Compound, System, Theory, Remark, Result
Ga-Zn-O in the amorphous phase (Ga:Zn at. ratio 2:1), "Ga atom (bonded to 5 O; to 4 O without the defect; 3.39 Å from the defect) at an O vacancy (charge +2; the missing O was bonded to 2 Ga and 1 Zn; nearest metals Ga at 2.3 Å, Ga at 2.5 Å, Ga at 2.6 Å, Zn at 3.1 Å and Ga at 3.4 Å)", HSE06 on r2SCAN geometries, such values missed their lab check; a learned potential made the glass, ⁷¹Ga NMR quadrupolar coupling parameter C_Q -21.4 MHz
amorphous Ga-Zn oxide (Ga:Zn = 5:1), "Ga atom (bonded to 5 O at 1.88 to 2.06 Å), defect-free, quenched sample 6", HSE06 on r2SCAN geometries, such values missed their lab check; a learned potential made the glass, ⁷¹Ga NMR quadrupolar coupling parameter C_Q -5.5 MHz
amorphous form of Ga₂O₃, "Ga atom (bonded to 5 O; 3.95 Å from the defect) at interstitial H (charge -1; as a hydroxyl; nearest metals Ga at 2.4 Å, Ga at 2.5 Å, Ga at 2.7 Å, Ga at 3.3 Å and Ga at 3.3 Å)", LAK on r2SCAN geometries, such values missed their lab check; a learned potential made the glass; metals trap two of the electrons; includes a lasting rearrangement of the glass, ⁷¹Ga NMR quadrupolar coupling parameter C_Q -16.1 MHz
Ga-Zn-O in the amorphous phase (Ga:Zn at. ratio 1:1), "Ga atom (neighbours O at 1.86, 1.86, 1.88 and 2.04 Å; H at 1.77 Å; nearest metal Ga at 2.79 Å; 1.77 Å from the defect) at an O vacancy holding two H (charge +2; as one H on metal and a hydroxyl; the missing O was bonded to 2 Ga and 1 Zn; nearest metals Ga at 1.7 Å, Ga at 1.9 Å, Zn at 2.3 Å, Zn at 2.7 Å and Ga at 3.4 Å)", HSE06 on r2SCAN geometries, such values missed their lab check; a learned potential made the glass, ⁷¹Ga NMR quadrupolar coupling parameter C_Q 13.9 MHz; electric-field-gradient (EFG) asymmetry η 0.84
In-Ga-O in the amorphous phase (In:Ga at. ratio 1:5), "Ga atom (bonded to 4 O; 3.35 Å from the defect) at an O vacancy (charge +2; the missing O was bonded to 3 Ga; nearest metals Ga at 1.9 Å, Ga at 2.2 Å, Ga at 2.8 Å, Ga at 3.0 Å and Ga at 3.3 Å)", r²SCAN, such values missed their lab check; a learned potential made the glass; includes a lasting rearrangement of the glass, ⁷¹Ga NMR quadrupolar coupling parameter C_Q -25.3 MHz; electric-field-gradient (EFG) asymmetry η 0.59